Calculations on TiVO4 [Pmn2_1] with DFT-PBE yield a maximum site-projected spin moment of 0.715 Bohr magnetons and a relative energy vs. the I-4m2 polymorph of -2.83 meV/atom.

Calculations on TaNiAs [Pnma] with DFT-PBE yield a maximum site-projected spin moment of 0.000 Bohr magnetons.

Calculations on WV2MoO10 [P-4] with DFT-r2SCAN yield a maximum site-projected spin moment of 0.980 Bohr magnetons.

With DFT-PBE, we obtain for KFeTe2 [C2/c] a maximum site-projected spin moment of 2.891 Bohr magnetons.

Calculations on MnCoF4 [Cmm2] (uniaxial strain ∥ [010]: +1.6%) with revPBE yield a maximum site-projected spin moment of 4.462 Bohr magnetons.

Calculations on Bi2FeAlO6 [R-3] with DFT-PBE yield a maximum site-projected spin moment of 3.978 Bohr magnetons.

Calculations on EuRe2SiC [Cmcm] with PBE+U yield a maximum site-projected spin moment of 6.620 Bohr magnetons.

Calculations on VSnS4 [P3m1] (ε_biax = -2.25% in the (0001) plane) with DFT-r2SCAN yield a maximum site-projected spin moment of 1.249 Bohr magnetons.